Calculated properties

Calculations on Ba2FeVO6 (Pmm2) (-4.5% biaxial strain in the (100) plane, other dimensions held) with GGA-PBEsol yield an average DOS within approximately ±0.2 eV of the Fermi level of 0.254 states/eV per atom, a spin polarization near the Fermi level of -30.56 %, a max. atomic spin moment ms of 2.519 Bohr magnetons and a mean biaxial stress (tension positive) of -12.65 GPa. Calculations on RuCu (Pm-3m) (keeping the NiCu lattice) with GGA-PBEsol yield an average DOS within approximately ±0.2 eV of the Fermi level of 0.937 states/eV per atom and a mean Fermi velocity ⟨vF⟩ of 4.661 10⁵ m/s. Calculations on Cu3Zn2Al5 (Cm) (-2.4% uniaxial strain along [001]) with PBEsol+D3(BJ) yield an average DOS within approximately ±0.2 eV of the Fermi level of 0.236 states/eV per atom. Calculations on LuCuSn (P63mc) (biaxially strained by -0.8% in the (10-10) plane) with vdW-DF-C09 yield an average DOS within approximately ±0.2 eV of the Fermi level of 0.159 states/eV per atom, an E_strained − E_unstrained of 1.519 meV atom⁻¹ and a mean biaxial stress (tension positive) of -1.542 GPa. Calculations on indium(II) selenide (P63/mmc) with GGA-PBE yield an average DOS within approximately ±0.2 eV of the Fermi level of 0.372 states/eV per atom. With GGA-PBE, we obtain for TaCrC2 (P-6m2) (at a pressure of 10 GPa) an average DOS within approximately ±0.2 eV of the Fermi level of 0.646 states/eV per atom and a mean Fermi velocity ⟨vF⟩ of 3.660 10⁵ m/s. Calculations on TaAg (Cmmm) (keeping the WAg lattice) with GGA-PBEsol yield an average DOS within approximately ±0.2 eV of the Fermi level of 0.677 states/eV per atom and a mean Fermi velocity ⟨vF⟩ of 5.840 10⁵ m/s. Calculations on D019 YAl3 (P63/mmc) (-3.6% biaxial strain in the (0001) plane) with RPBE (remark: doubtful) yield an average DOS within approximately ±0.2 eV of the Fermi level of 0.470 states/eV per atom and an E_strained − E_unstrained of 23.30 meV atom⁻¹. Calculations on Ni2GeSi (Pmc21) (-3% uniaxial strain along [100]) with GGA-PBEsol yield an average DOS within approximately ±0.2 eV of the Fermi level of 0.303 states/eV per atom, an E_strained − E_unstrained of 3.652 meV atom⁻¹ and a uniaxial stress (tension positive) of -2.807 GPa. Calculations on AgInSn2 (P-6m2) with r2SCAN+rVV10 (remark: doubtful) yield an average DOS within approximately ±0.2 eV of the Fermi level of 0.411 states/eV per atom. With RPBE, we obtain for cubic Laves phase ZrNi2 an average DOS within approximately ±0.2 eV of the Fermi level of 1.012 states/eV per atom. Calculations on ordered PtNiSi0.5Ge1.5 (Pm) (+3.6% [010] uniaxial strain, lateral dimensions fixed) with GGA-PBE yield an average DOS within approximately ±0.2 eV of the Fermi level of 0.358 states/eV per atom, an E_strained − E_unstrained of 10.81 meV atom⁻¹ and a uniaxial stress (tension positive) of 6.270 GPa. With DFT-LDA, we obtain for CoAu2Cu (C2/m) (biaxially strained by -1% in the (100) plane) an average DOS within approximately ±0.2 eV of the Fermi level of 1.072 states/eV per atom, a mean Fermi velocity ⟨vF⟩ of 2.651 10⁵ m/s, a spin polarization near the Fermi level of -70.36 % and a max. atomic spin moment ms of 1.606 Bohr magnetons. Calculations on ZrTi2Si2Ge (Cmmm) (+1.5% uniaxial strain along [100], other dimensions held) with GGA-PBE yield an average DOS within approximately ±0.2 eV of the Fermi level of 0.574 states/eV per atom, an E_strained − E_unstrained of 1.881 meV atom⁻¹ and a uniaxial stress (tension positive) of 3.039 GPa. With r²SCAN, we obtain for PdNiSi2 (Pmc21) an average DOS within approximately ±0.2 eV of the Fermi level of 0.236 states/eV per atom. With GGA-PBEsol, we obtain for MoTaTe4 (P-6m2) (biaxially strained by -1% in the (0001) plane) an average DOS within approximately ±0.2 eV of the Fermi level of 0.588 states/eV per atom.